α-cristobalite SiO2(101) with 4.9 single silanols per nm², reaction O-H* + SiMe3(OMe) + MeNH2 → O-SiMe3* + MeOH + MeNH2 (first ligand exchange), 1.63 nm² cell | r²SCAN+rVV10 | zero-point correction to the co-adsorption energy of both molecules before reaction: 0.04 eV | ZPE contribution to the overall reaction energy, with reactants and products both at infinite separation: 0.02 eV
silicon (100)-(2×1) with a single hydrogen on each dimer atom, etch step (*Si)2(*SiH)SiH + HF(g) + NH3(g) → (*Si)2(*SiH)SiF + H2(g) + NH3(g) (HF replacing H, with NH3 as the proton's relay), surface unit cell of 1.18 nm² | r²SCAN+rVV10 | zero-point vibrational energy correction to the coadsorption energy of both reactants before reaction: 0.16 eV | ZPE(separated products) − ZPE(separated reactants): -0.12 eV